DFT results

Within ωB97X-D3(BJ), GeH₂(NH₂)₂ + NH₃ → GeH(NH₂)₃ + H₂ (gas-phase protonolysis) is found to have a first reactant's reacting Ge–H bond length of 1.55 Å, a Mayer bond order in reactant 1 of the Ge–H bond involved in the reaction of 0.93, a Ge Hirshfeld charge (first reactant) of 0.40 e, an internuclear distance of the reacting H–N bond in the second reactant of 1.01 Å and a H-N Mayer BO (reacting bond, reactant 2) of 1.00.
the transition state in the aqueous oxidation of the Ge-H bond of GeH2(SiH3)-H (a cluster model of SiGe) by H2O2 with HF (3 further explicit waters, etchant at 1 mol/L, its parts already together, one-step oxidation; at this point: Ge-O forms, H-O forms, Ge-H breaks, O-O breaks and H transfer) was studied in B3LYP-D4/C-PCM, where its germanium–hydrogen separation along the bond to the leaving group equals 1.647 Å, its absolute value of the imaginary frequency equals 980 1/cm, its bond-forming Ge–O distance equals 2.974 Å and its bond angle between the attacking and departing groups equals 9 degrees.